crystal, symmetry, functional, result
LaRu2RhB2, Cmmm, DFT (r2SCAN), interband part of Im ε(ω) at a photon energy of 3 eV 18; interband part of Im ε(ω) at a photon energy of 5 eV 9.0
MgAu6Zn5, Immm, DFT (r2SCAN), interband part of Im ε(ω) at a photon energy of 3 eV 6.2; interband part of Im ε(ω) at a photon energy of 5 eV 3.5
Co₄Al₅Si, #12, DFT (r2SCAN), interband part of Im ε(ω) at a photon energy of 3 eV 6.5; interband part of Im ε(ω) at a photon energy of 5 eV 11
Pd₂V₃TeS₆, #189, DFT (r2SCAN), interband part of Im ε(ω) at a photon energy of 3 eV 8.6; interband part of Im ε(ω) at a photon energy of 5 eV 11
LaNiPdZn, #160, DFT (r2SCAN), interband part of Im ε(ω) at a photon energy of 0.5 eV 66; interband part of Im ε(ω) at a photon energy of 0.75 eV 53; interband part of Im ε(ω) at a photon energy of 1 eV 30; interband part of Im ε(ω) at a photon energy of 1.25 eV 21; interband part of Im ε(ω) at a photon energy of 1.5 eV 21; interband part of Im ε(ω) at a photon energy of 2 eV 20
Mg₅Pd₆Bi, #65, DFT (r2SCAN), interband part of Im ε(ω) at a photon energy of 0.5 eV 94; interband part of Im ε(ω) at a photon energy of 0.75 eV 52; interband part of Im ε(ω) at a photon energy of 1 eV 33; interband part of Im ε(ω) at a photon energy of 1.25 eV 17; interband part of Im ε(ω) at a photon energy of 1.5 eV 12; interband part of Im ε(ω) at a photon energy of 2 eV 10
V4Al3, I4/mmm, DFT (r2SCAN), interband part of Im ε(ω) at a photon energy of 3 eV 24; interband part of Im ε(ω) at a photon energy of 5 eV 8.3
LaPd₃Si, #99, DFT (r2SCAN), interband part of Im ε(ω) at a photon energy of 3 eV 12; interband part of Im ε(ω) at a photon energy of 5 eV 6.4
La2Os2Cl, P63/mmc, r2SCAN+rVV10, interband part of Im ε(ω) at a photon energy of 3 eV 10; interband part of Im ε(ω) at a photon energy of 5 eV 8.8
Sr2CaMg3Sn4, P-4m2, DFT (r2SCAN), interband part of Im ε(ω) at a photon energy of 0.5 eV 20; interband part of Im ε(ω) at a photon energy of 0.75 eV 12; interband part of Im ε(ω) at a photon energy of 1 eV 6.5; interband part of Im ε(ω) at a photon energy of 1.25 eV 6.1; interband part of Im ε(ω) at a photon energy of 1.5 eV 8.8; interband part of Im ε(ω) at a photon energy of 2 eV 20
ZrTiCr₄, #216, DFT (r2SCAN), interband part of Im ε(ω) at a photon energy of 0.5 eV 53; interband part of Im ε(ω) at a photon energy of 0.75 eV 57; interband part of Im ε(ω) at a photon energy of 1 eV 50; interband part of Im ε(ω) at a photon energy of 1.25 eV 49; interband part of Im ε(ω) at a photon energy of 1.5 eV 39; interband part of Im ε(ω) at a photon energy of 2 eV 32
NiPd₄, #139, DFT (r2SCAN), interband part of Im ε(ω) at a photon energy of 0.5 eV 117; interband part of Im ε(ω) at a photon energy of 0.75 eV 61; interband part of Im ε(ω) at a photon energy of 1 eV 40; interband part of Im ε(ω) at a photon energy of 1.25 eV 31; interband part of Im ε(ω) at a photon energy of 1.5 eV 26; interband part of Im ε(ω) at a photon energy of 2 eV 17